Calculated properties

[r²SCAN+rVV10] HfO2 (polar orthorhombic Pca2₁) doped with La on 6.25% of the cation sublattice and charge-balanced by vacancies on 1.56% of O sites, polar-phase (111) in-plane lattice, ε∥ = -2%, this phase in its lowest-energy epitaxial orientation, single quasirandom Hf30La2O63 supercell (remark: not checked against measurements): total energy difference with respect to the Pca2_1 ferroelectric film = -0.4 meV per formula unit
[DFT-r2SCAN] a-In–Ga–Zn–O with cation ratio In:Ga:Zn = 5:1:6, Zn atom (bonded to 4 O; 3.88 Å from the defect) at interstitial H (charge -1; as H on metal; nearest metals Zn at 1.6 Å, Zn at 1.9 Å, In at 2.0 Å, Zn at 2.2 Å and In at 3.4 Å) (remark: not checked against measurements; a learned potential made the glass; usually not the lowest form at this charge; without the cell's charged background, about 0.2 eV higher per unit of positive charge; with the core hole its sign may differ): Zn 1s binding energy shift without final-state effects, relative to the Zn average in the defect-free film = 0.18 eV, initial-state Zn 1s core-level binding energy shift relative to the same atom in the defect-free structure = 0.01 eV
[RPBE on rescaled PBEsol geometries] cobalt (P6_3/mmc), unsupported 1.1-nm-thick nanosheet with (11-20) faces, made, 9-layer slab at 300 K, current in the [1-100] direction (remark: not checked against measurements; a lower magnetic state may have been missed): ballistic conductance divided by width (Gb/W) = 11.0 G₀/nm, ballistic conductance per unit cross-sectional area = 0.755 ×10¹⁵ S/m², ballistic conductance per unit area relative to bulk = 0.729, (σ/τ)/(σ/τ)_bulk at equal constant τ = 0.755, majority-spin ballistic conductance fraction G_maj/(G_maj + G_min) = 60 %
[DFT-r2SCAN] Ni segregated at the Σ7 (321)[-111] symmetric tilt grain boundary in fcc Rh, solute on the Rh site 1.4 Å away from the interface plane, boundary area of 0.81 nm² per solute atom (remark: this method missed its lab check): segregation energy relative to a substitutional site in bulk Rh (negative = favorable segregation) = -0.05 eV
[r²SCAN ΔSCF] TiN(001)–amorphous ZrO2–TiN(001) junction with O added at an areal density of 5.2 nm⁻², added O atom (bonded to 5 Ti at 2.10 to 2.22 Å; 2.3 Å into the electrode from the electrode's outer plane) at interstitial O (2.3 Å into the electrode from the electrode's outer plane) in a stack (remark: atoms' shifts narrowly missed their lab check; one small model of the interface; includes a wider rearrangement of the stack; atoms move off their sites; the shift's zero is unsure by a few tenths of an eV; includes this model's interface dipole): EB(O 1s) − ⟨EB⟩(O 1s in defect-free amorphous ZrO2, 3–5.5 Å from the metal) = 0.94 eV
[DFT-r2SCAN] amorphous ternary oxide containing gallium and zinc in a mole ratio of 1 to 5, O atom (bonded to 1 Ga and 3 Zn; 3.37 Å from the defect) at interstitial H (charge +1; as a hydroxyl; nearest metals Zn at 2.4 Å, Zn at 2.5 Å, Zn at 2.6 Å, Zn at 2.8 Å and Zn at 2.8 Å) (remark: not checked against measurements; a learned potential made the glass; without the cell's charged background, about 0.2 eV higher per unit of positive charge; with the core hole its sign may differ): O 1s binding energy shift without final-state effects, relative to the O average in the defect-free film = 0.48 eV, initial-state O 1s core-level binding energy shift relative to the same atom in the defect-free structure = 0.07 eV
[binary-encounter-Bethe (BEB) theory on G0W0 levels//ωB97X-D3(BJ)] gaseous SiOI, name: iodooxosilicon (remark: not checked against measurements): electron-impact total ionization cross section (TICS) at 70 eV = 9.72 Å², electron-impact total ionization cross section (TICS) at 100 eV = 9.20 Å², electron-impact total ionization cross section (TICS) at 200 eV = 7.04 Å², electron-impact total ionization cross section (TICS) at 500 eV = 4.01 Å², electron-impact total ionization cross section (TICS) at 1000 eV = 2.40 Å²
[binary-encounter-Bethe (BEB) theory on G0W0 levels//ωB97X-D3(BJ)] gaseous CH2I, name: iodomethyl radical (remark: not checked against measurements): E(σ_max) for electron-impact ionization = 59 eV